When a Hg atom occupying a Zn lattice site in SrPt2ZnIn (I-4m2) (1 of 5 replaced) is calculated with vdW-DF3-opt1, the N(E) within ~0.4 eV of E_F is 0.439 states/eV per atom.

We ran r²SCAN on In substituting for Fe in LiFeMoO4Cl (P21/m) (1 in 4) and found that its net spin magnetic moment per cell is 11 μB and its maximum spin magnetic moment on a single atom is 3.402 μB.

We ran r2SCAN+rVV10 on a Sb atom occupying a P lattice site (4-fold site) in BaYMn4P4 (P4/mmm) (1 of 16 replaced) and found that its N(E) within ~0.4 eV of E_F is 0.441 states/eV per atom, its spin polarisation in the vicinity of the Fermi level is 5.33 %, its net spin magnetic moment per cell is 33.73 μB and its maximum spin magnetic moment on a single atom is 2.260 μB.

When the (101) facet of ditungsten boride (W2B) (I4/mcm) (9.0 Å slab) is calculated with r²SCAN, the mean nearest-neighbor separation is 2.320 angstrom, the film thickness (nucleus to nucleus) is 7.418 angstrom and the shortest interatomic distance d_min is 2.286 angstrom.

We ran r2SCAN+D4 on β-SrHN and found that its calculated E_g is 2.4 eV.

When Ca3ScCoO6 (R-3c) is calculated with HSE06, the calculated widest band gap in the vicinity of the Fermi level is 4.668 eV and the calculated occupied-unoccupied gap is 4.668 eV.

When SrBi2ZrO6 (R3) is calculated with r²SCAN, the E_form is -2.4 eV per atom.

We ran WC on the (100) facet of Rh4Co5 (I4/mmm) (7.7 Å slab) and found that its WF is 4.3 eV.

We ran LDA on the (010) facet of strontium arsenide (Sr3As2) (Immm) (11.9 Å slab) and found that its surface energy per unit area is 0.6 J/m^2.

We ran PBEsol on the (110) facet of Co4ZnGa3 (P4/mmm) (4.0 Å slab) and found that its mean nearest-neighbor separation is 2.402 angstrom, its film thickness (nucleus to nucleus) is 2.879 angstrom and its shortest interatomic distance d_min is 2.354 angstrom.

We ran r²SCAN on a P atom occupying an As lattice site in Hf4Bi2SbAs (P-3m1) (1 of 4 replaced) and found that its cell parameter a is 4.014 angstrom, its lattice constant c is 13.47 angstrom, its mean dopant–neighbour distance over the 6 closest atoms is 2.539 angstrom and its atomic volume change ΔΩ/Ω_0 is -0.544 %.

When Y3LuCu4C4 (I-42m) is calculated with PET-OMat-S (machine-learned potential), the transverse elastic wave velocity in the polycrystal is 2.959 km/s and the elastic Debye temperature θ_D is 392.6 K.